Within DFT (LDA), GaAsP2S6 (space group P21) is found to have an effective mass of electrons of 0.96 m0.
Within DFT-PBE, HfZr2SiO8 (space group Pmm2) is found to have an effective mass of electrons of 0.41 m0.
PbCaTi2O6 (space group Cmcm) was studied in revPBE (remark: doubtful), where its effective mass of electrons equals 0.72 m0.
HfZr4O10 (space group I4/mmm) (-2.25% biaxial strain in the (001) plane) was studied in DFT-PBEsol, where its effective mass of electrons equals 0.68 m0.
demicheleite-(I) (bismuth sulfide iodide) (-4.5% uniaxial strain along [100], other dimensions held) was studied in r2SCAN+D3(BJ), where its effective mass of electrons equals 0.36 m0.
NaIO2F2 (space group Cmcm) was studied in DFT-PBEsol (remark: doubtful), where its effective mass of electrons equals 1.80 m0.
Si8CGe7 (space group C2) (+0.75% biaxial strain in the (001) plane) was studied in DFT-r2SCAN, where its effective mass of electrons equals 0.29 m0.
Within RPBE, HgBe2S3 (space group P63mc) is found to have an effective mass of electrons of 0.22 m0.
HfGeTi2O8 (space group Pmm2) (-3% biaxial strain in the (001) plane) was studied in SCAN, where its effective mass of electrons equals 3.74 m0.
monoclinic WO3 (space group P21/c) (+4.5% biaxial strain in the (001) plane, other dimensions held) was studied in DFT-PBE (remark: doubtful), where its effective mass of electrons equals 0.50 m0. Measurements on unstrained WO3 (P21/c) find an electron mass of 0.9 m_e (298 K, approximate value).
WMoS4 (space group R3m) (-1.2% biaxial strain in the (0001) plane) was studied in DFT (LDA), where its effective mass of electrons equals 0.52 m0.
Within r2SCAN+rVV10, Li2ZnNb2O7 (space group I4/mmm) is found to have an effective mass of electrons of 0.77 m0.
PbB2GeO6 (space group R-3) was studied in DFT-PBEsol, where its effective mass of electrons equals 0.56 m0.
Ag3CuBr4 (space group R-3m) was studied in DFT-r2SCAN, where its effective mass of electrons equals 0.21 m0.
Ge3Si3N8 (space group Cc) (-1% biaxial strain in the (100) plane) was studied in DFT-PBE, where its effective mass of electrons equals 0.38 m0.
Within DFT-PBE, Ga2ScAlN4 (space group R3m) is found to have an effective mass of electrons of 0.39 m0.
HfTiSi2O8 (space group Pmmm) (-1.5% biaxial strain in the (010) plane) was studied in DFT-PBEsol, where its effective mass of electrons equals 0.76 m0.
An ultrathin sheet of tin(IV) sulfide (+3% biaxial strain in its plane) was studied in PBEsol+D3(BJ), where its effective mass of electrons equals 0.37 m0.
Within DFT-r2SCAN, Al3InN4 (space group Cm) (-1.5% uniaxial strain along [010]) is found to have an effective mass of electrons of 0.26 m0.
Within RPBE, Al3PAsSb (space group P3m1) is found to have an effective mass of electrons of 0.16 m0.
Al2SeS (space group P-6m2) was studied in PBE+D3(BJ), where its effective mass of electrons equals 0.68 m0.
Within MS2, MgCdZn2O4 (space group Amm2) is found to have an effective mass of electrons of 0.18 m0.
Within DFT-r2SCAN, Li2GaInO4 (space group C2/m) is found to have an effective mass of electrons of 0.38 m0.
Zn4Te2SSe (space group C2) (C2 order) was studied in DFT-PBEsol, where its effective mass of electrons equals 0.10 m0.